First-principles data

* GaAl₄As₃Sb₂ [I4̄m2]: r2SCAN-L calculated smallest direct gap 1.147 eV
* Al2AsSb [R-3m], Bi substituting for Sb, 1 in 13: r²SCAN density of states within about 0.4 eV of the Fermi level 0.319 states/eV per atom
* YSc₂Al(110) surface [P4mm], film 9.4 angstroms in thickness: BEEF-vdW (remark: doubtful: it includes the strain energy of another functional's geometry) surface energy 1.14 J/m2
* Hf6NbC7 [R-3m], neutral C vacancy (site 1 of 4), 42-atom cell, from the pure elements: PBEsol defect formation energy 0.56 eV
* Pt4In [I4/m], (100) surface, 6.3 Å film: r2SCAN+SOC (remark: doubtful: it includes the strain energy of another functional's geometry) surface energy 1.69 J/m2
* MgBeZn2Te4 [P3m1]: PBEsol lowest optical phonon at the zone centre (negative if imaginary) 31.22 cm⁻¹
* LaOsGe3 [I4mm], (100) surface, 17.7 Å film: r2SCAN+D3(BJ) surface energy 1.47 J/m2
* Sc₆Zn₅Si(010) surface [Cmmm], film 14.0 angstroms in thickness: HISS density of states within about 0.2 eV of the Fermi level 0.638 states/eV per atom
* InGeI₃ [Cmcm]: MACE-MPA-0 (machine-learned potential) (remark: without LO-TO splitting) top optical phonon 142 cm-1
* Mg3Pt12Bi [P4/mmm], Zn substituting for Pt (site 3 of 5), 1 in 24: r²SCAN lattice constant a 3.980 Å, lattice constant c 15.88 Å, mean distance from the doped site to its 12 nearest neighbours 2.756 Å, change in volume per atom -0.228 %
* TaMo4 [I4/mmm], W substituting for Mo (8-fold site), 1 in 20: BEEF-vdW density of states within about 0.4 eV of the Fermi level 0.496 states/eV per atom
* LaCu₂, film, in (110) orientation,, thickness of about 13 Å, with substitution of the outermost Cu by Au: HSE06 calculated band gap 0.00 eV